Computed values

Q: What does DFT-r2SCAN give for the 99Ru Mössbauer spectrum of La-Ru-Rh compound La8Ru3Rh2 (C2/m)?
A: The average isomer shift relative to Ru metal is 0.23 mm/s.